Calculated properties

Crystal  Case  Method  Remark  Result
isolated Sr atom on a suspended pristine 1H-TaS2 monolayer  adsorbed state, relaxed  rev-vdW-DF2  the same calculation in r2SCAN+rVV10 missed its lab check  out-of-plane distance from the center plane of the sheet 3.40 Å
one Mg atom on defect-free freestanding single-layer InSe  adsorbed state, relaxed  r2SCAN+rVV10  this method missed its lab check  out-of-plane distance from the center plane of the sheet 4.27 Å
one Sr atom on free-standing pristine graphene  at the transition state for passing through  r2SCAN+rVV10  -  out-of-plane distance from the center plane of the sheet 0.04 Å; net atomic charge of Sr from Bader analysis 1.41 e; Hirshfeld magnetic moment of Sr 0.00 Bohr magnetons; total magnetisation 0 Bohr magnetons; distance of closest approach between Sr and C atoms 2.24 Å; sheet deformation energy 15.68 eV
single cobalt adatom on a suspended pristine graphene membrane  adsorbed state, relaxed  r2SCAN+rVV10  this method missed its lab check  out-of-plane distance from the center plane of the sheet 1.80 Å
K adatom on suspended graphene with a 5-7 tilt grain boundary (misorientation angle 21.8°)  adsorbed state, relaxed  r2SCAN+rVV10  this method missed its lab check  out-of-plane distance from the center plane of the sheet 2.48 Å
Cr single atom + V_Se(top) + V_Se(bottom), same column, in free-standing 1H-MoSe2 monolayer  adsorbed state, relaxed  r2SCAN+rVV10  this method missed its lab check  out-of-plane distance from the center plane of the sheet 2.16 Å
one Mg atom on free-standing pristine monolayer 1T-HfSe2  at the transition state for passing through  r2SCAN+rVV10  -  out-of-plane distance from the center plane of the sheet 0.00 Å; net atomic charge of Mg from Bader analysis 1.62 e; distance of closest approach between Mg and Se atoms 2.51 Å; distance of closest approach between Mg and Hf atoms 2.77 Å; sheet deformation energy 3.86 eV
single Ru atom on free-standing monolayer 1H-WS2 with a single W vacancy  adsorbed state, relaxed  r2SCAN+rVV10  this method missed its lab check  out-of-plane distance from the center plane of the sheet 2.36 Å
one Ga atom on unsupported monolayer 1H-MoS2 with a 21.8° tilt boundary of pentagon-heptagon pairs, Mo-Mo bonded  adsorbed state, relaxed  r2SCAN+rVV10  this method missed its lab check  out-of-plane distance from the center plane of the sheet 2.85 Å
individual Ni atom on a free-standing 1H-WSe2 membrane with a hole of one W atom and the six Se atoms bonded to it  adsorbed state, relaxed  r2SCAN+rVV10  this method missed its lab check  out-of-plane distance from the center plane of the sheet 0.00 Å
lone zinc (Zn) atom on free-standing monolayer hexagonal BN with a single B vacancy whose 3 surrounding atoms are O-substituted  at the transition state for crossing the sheet  r2SCAN+rVV10  -  out-of-plane distance from the center plane of the sheet 1.07 Å; net atomic charge of Zn from Bader analysis 1.13 e; Hirshfeld magnetic moment of Zn 0.20 Bohr magnetons; total magnetisation 0 Bohr magnetons; distance of closest approach between Zn and O atoms 1.81 Å; sheet deformation energy 6.37 eV
one Y adatom on free-standing monolayer h-BN with a four-atom hole (one N and its three neighbours) whose 6 rim atoms each carry one H  at the transition state for crossing the sheet  r2SCAN+rVV10  -  out-of-plane distance from the center plane of the sheet 0.06 Å; net atomic charge of Y from Bader analysis 0.73 e; Hirshfeld magnetic moment of Y 0.62 Bohr magnetons; total magnetisation 1 Bohr magnetons; distance of closest approach between Y and H atoms 2.36 Å; distance of closest approach between Y and N atoms 2.39 Å